Calculated properties

Q: What does PBEsol ΔSCF on r2SCAN+rVV10 geometries give for a surface Au atom (bonded to 9 Au, and to Mo of the adsorbate; level with the adsorbate-free surface's top heavy atom; one of 2 alike) beside the adsorbed product of the step MoO2Cl2 → MoO2Cl* + Cl* on adsorbate-free Au(111) (coverage = 0.86/nm2) (remark: its lab check passed, but had no case like this; the real surface's full reconstruction is left out; the product may have lower forms)?
A: The E_B(Au 4f7/2) (E_F = 0, calibrated to one experimental line) is 83.72 eV and the XPS chemical shift of Au 4f7/2 from the substrate component is -0.23 eV.